BEEF-vdW gives the (10$\bar{1}$0) surface plane of Sc$_3$Ir$_2$In$_3$ (P$\bar{6}$2m, hexagonal) (film 12.8 angstroms in thickness) (remark: doubtful: it includes the strain energy of another functional's geometry) a surface energy of 1.5 J/m2.
LDA predicts that the (0 0 1) surface plane of Ca$_6$Zn$_5$Sn (Immm, orthorhombic) (film 7.7 angstroms in thickness) has a surface energy of 1.0 J/m2.